DFT results

Crystal & System & Theory & Remark & Initial-state O 1s binding-energy shift (relative to its element's mean in the defect-free film) [eV] & Initial-state O 1s binding-energy shift (relative to the same atom without the defect) [eV] \\
\hline
non-crystalline InGaZnO$_4$ & O atom (bonded to 1 In and 2 Ga; 3.23 Å from the defect) at an O vacancy holding two H (charge +2; as one H on metal and a hydroxyl; the missing O was bonded to 3 In and 1 Zn; nearest metals In at 1.8 Å, Zn at 2.0 Å, In at 2.4 Å, In at 2.6 Å and Ga at 3.5 Å) & r²SCAN & not checked against measurements; a learned potential made the glass; includes a lasting rearrangement of the glass; without the cell's charged background, about 0.2 eV higher per unit of positive charge; with the core hole its sign may differ & 0.07 & 0.03 \\